{"compound": "HfMoO5", "space_group": "C2/c", "method": "r2SCAN+D3(BJ)", "formation energy [eV per atom]": -2.7}
{"compound": "Al3BAsP3", "space_group": "Cm", "method": "PET-MAD-S 1.6 (machine-learned potential)", "formation energy [eV per atom]": -0.5}
{"compound": "AgSbS2", "space_group": "Pnma", "method": "PET-OMAD-S (machine-learned potential)", "formation energy [eV per atom]": -0.2, "measured": "AgSbS2 (phase not stated): formation enthalpy -103 kJ/mol (298 K, EMF)"}
{"compound": "Hf2Au2In", "space_group": "P42/mnm", "method": "r2SCAN+rVV10", "formation energy [eV per atom]": -0.5}
{"compound": "W2Sn2TeS7", "space_group": "P1", "method": "BEEF-vdW", "remark": "doubtful: it includes the strain energy of another functional's geometry", "formation energy [eV per atom]": -0.3}
{"compound": "Pt2S3Se", "space_group": "C2/m", "method": "rev-vdW-DF2", "formation energy [eV per atom]": -0.4}
{"compound": "Cd2HgS3", "space_group": "Cmc21", "method": "vdW-DF3-opt1", "remark": "doubtful: it includes the strain energy of another functional's geometry", "formation energy [eV per atom]": -0.5}
{"compound": "FrZnAs", "space_group": "P-6m2", "method": "DFT (PBEsol)", "formation energy [eV per atom]": -0.4}
{"compound": "Mg2Ni3As", "space_group": "P63/mmc", "method": "r2SCAN-L", "remark": "doubtful: it includes the strain energy of another functional's geometry", "formation energy [eV per atom]": -0.4}
{"compound": "TiTaNbRh", "space_group": "P4mm", "method": "HSE06 hybrid DFT", "remark": "doubtful: it includes the strain energy of another functional's geometry", "formation energy [eV per atom]": -0.4}
{"compound": "Ag2TcBr6", "space_group": "R-3", "method": "r2SCAN+rVV10", "formation energy [eV per atom]": -0.6}
{"compound": "Sn2Pb3Se5S", "space_group": "C2/m", "method": "r2SCAN meta-GGA", "formation energy [eV per atom]": -0.5}
{"compound": "TiNiSi2", "space_group": "P4/nmm", "method": "DFT-LDA", "remark": "doubtful: it includes the strain energy of another functional's geometry", "formation energy [eV per atom]": -0.7}
{"compound": "AuCu4", "space_group": "I4/mmm", "method": "MS0", "remark": "doubtful: it includes the strain energy of another functional's geometry", "formation energy [eV per atom]": 0.0}
{"compound": "Co2NiAl3", "space_group": "P3m1", "method": "r2SCAN meta-GGA", "remark": "doubtful", "formation energy [eV per atom]": -0.2}
{"compound": "Ba2ZnBi2", "space_group": "Cmc21", "method": "HSE06 hybrid DFT", "remark": "doubtful: it includes the strain energy of another functional's geometry", "formation energy [eV per atom]": -0.9}